Calculated properties

| formula | space group | case | theory | remark | E_f [eV atom⁻¹] |
|---|---|---|---|---|---|
| Na2CoS2 | No. 72 | - | rMS-RPBEl | doubtful: it includes the strain energy of another functional's geometry | -0.7 |
| SnPd2SbBi2 | No. 8 | - | DFT-PBEsol | - | -0.3 |
| KRuAlH6 | No. 149 | - | DFT-r2SCAN | - | -0.3 |
| Hf2TiTe6 | No. 12 | - | HSE06+D3(BJ) | doubtful: it includes the strain energy of another functional's geometry | -0.9 |
| P8Te9 | No. 166 | - | rev-vdW-DF2 | - | 0.2 |
| Cr3SnO8 | No. 3 | - | DFT-PBEsol | - | -1.9 |
| Sr6As3P | No. 8 | - | DFT-PBEsol | - | -1.1 |
| Pb3GeS3Se | No. 160 | - | DFT-r2SCAN | - | -0.5 |
| Hf3Zr2Co2 | No. 12 | - | DFT-PBEsol | - | -0.3 |
| Si2SO3 | C2 | C2 order with 38% unlike pairs | DFT-r2SCAN | - | -2.4 |
| Hf2Ag5 | No. 139 | - | DFT-r2SCAN | - | 0.0 |
| Ga5AsSb4 | I-4 | - | LAK | - | -0.3 |